| Crystal | Symmetry | Functional | Remark | Formation energy [eV per atom] |
|---|---|---|---|---|
| NbGeSi2O8 | Pm | r²SCAN | - | -2.6 |
| Pb2CaNSb | P4/mmm | PET-OMat-S (machine-learned potential) | - | -0.1 |
| VAu2 | Immm | HSE06 | not the ground state; doubtful: it relaxed to a cell whose proportions differ from the given one's by over 8% | -0.3 |
| ordered CoGe$_{0.4}$Si$_{0.6}$ | P2/m | MACE-MPA-0 (machine-learned potential) | - | -0.3 |
| Ba2CuO2Cl2 | I4/mmm | MACE-MPA-0 (machine-learned potential) | - | -2.2 |
| LiH$_{3}$N$_{3}$C$_{3}$O$_{3}$Cl | R3m | HSE06 | - | -0.9 |
| RbGeTe$_{2}$ | I4/mcm | MS1 | doubtful: it includes the strain energy of another functional's geometry | -0.5 |
| Nb$_{3}$Pd$_{2}$ | I4/mmm | PET-OMAD-S (machine-learned potential) | - | -0.3 |
| Ge$_{2}$TeSe$_{6}$ | P-31m | rev-vdW-DF2 | - | -0.1 |
| TiPt2Al5 | P2/m | GGA-PBEsol | - | -0.5 |
| D0a TiCu$_{3}$ | - | LDA | doubtful: it includes the strain energy of another functional's geometry | -0.1 |
| Pt$_{2}$Si$_{3}$ | P6$_{3}$/mmc | HSE06 | doubtful: it includes the strain energy of another functional's geometry | -0.6 |